{"formula": "a-HfO2 (6.7 OH/nm²)", "case": "reaction CoCp(CO)2 → Co(C5H5)(CO)* + CO (CoCp(CO)2 = dicarbonyl(cyclopentadienyl)cobalt), cell footprint 1.19 nm²", "xc": "rev-vdW-DF2//r2SCAN+rVV10", "remark": "r2SCAN+rVV10 missed its lab check on barriers; a higher saddle may lie on the way; one patch of a glass that a learned potential made; other bonds change too; the saddle may be that of another motion", "transition-state energy relative to the adsorbed state [eV]": 1.69, "transition-state level, with the zero of energy at the separated reactants [eV]": 0.90}
{"formula": "clean TiN(100) surface", "case": "reaction C6H5S* + H2 → PhSH + H* at a full inhibitor layer of benzenethiol (bound by PhSH → C6H5S* + ½ H2; 2.8 per nm²), cell footprint 1.78 nm²", "xc": "optB88-vdW//r2SCAN+rVV10", "remark": "r2SCAN+rVV10 missed its lab check on layers' densities and losses", "transition-state energy relative to the adsorbed state [eV]": 1.01, "transition-state level, with the zero of energy at the separated reactants [eV]": 0.85, "adsorbed-product state energy with respect to the isolated reactants [eV]": 0.73}
{"formula": "bare (110) face of tungsten", "case": "reaction Y(MeCp)3 → C18H20Y* + H* (by C-H scission; Y(MeCp)3 = tris(methylcyclopentadienyl)yttrium), cell footprint 1.13 nm²", "xc": "optB88-vdW//r2SCAN+rVV10", "remark": "r2SCAN+rVV10 missed its lab check on barriers; crowded by its periodic images; the adsorbed molecule has a nearly broken bond", "transition-state energy relative to the adsorbed state [eV]": 0.20}
{"formula": "methylated amorphous SiO2 (a model of SiOCH), with 2.8 Si-CH3 and 1.4 OH per nm², carrying the product of O-H* + Mo(MeCp)(CO)2(NO) → O-Mo(CO)2(NO)* + MeCpH", "case": "reaction Mo(CO)2(NO)* + H2 → MoH(CO)2(NO)* + H* (with that H on an atom that held the fragment), cell footprint 1.45 nm²", "xc": "r2SCAN+rVV10", "remark": "not checked against measurements; one patch of a glass that a learned potential made; the slab may have a lower form", "transition-state energy relative to the adsorbed state [eV]": 0.89, "transition-state level, with the zero of energy at the separated reactants [eV]": 0.84, "adsorbed-product state energy with respect to the isolated reactants [eV]": 0.67}
{"formula": "Si(100)-(2×1), with one NH2 and one H on each dimer, and every NH2 on the same side of the row", "case": "reaction N-H* + Hf(NEtMe)4 → N-Hf(NEtMe)3* + HNEtMe (Hf(NEtMe)4 = tetrakis(ethylmethylamido)hafnium), 1.18 nm² cell", "xc": "HSE06-D3(BJ)//r2SCAN+rVV10", "remark": "r2SCAN+rVV10 missed its lab check on barriers; crowded by its periodic images", "transition-state energy relative to the adsorbed state [eV]": 0.32, "transition-state level, with the zero of energy at the separated reactants [eV]": -0.72}
{"formula": "a-Si3N4 (F: 4.3 nm⁻², NH: 4.3 nm⁻²)", "case": "reaction F* + Hf(MeCp)2Me(OMe) → OMe* + Hf(MeCp)2MeF (Hf(MeCp)2Me(OMe) = methoxo(methyl)bis(methylcyclopentadienyl)hafnium), cell footprint 1.16 nm²", "xc": "optB88-vdW//r2SCAN+rVV10", "remark": "r2SCAN+rVV10 missed its lab check on barriers; a higher saddle may lie on the way; its edge-sharing tetrahedra may be unusually reactive; one patch of a glass that a learned potential made; the slab has a lower form", "transition-state energy relative to the adsorbed state [eV]": 1.04, "transition-state level, with the zero of energy at the separated reactants [eV]": -0.17}
{"formula": "bare (0001) face of ruthenium", "case": "reaction C7H18NSi* + H2O → SiMe3(NEt2) + OH* at a full inhibitor layer of (diethylamino)trimethylsilane (bound by SiMe3(NEt2) → SiC7H18N* + ½ H2; 1.9 per nm²), cell footprint 1.57 nm²", "xc": "RPBE//r2SCAN+rVV10", "remark": "r2SCAN+rVV10 missed its lab check on layers' densities and losses; includes a rearrangement of the surface", "transition-state energy relative to the adsorbed state [eV]": 0.96}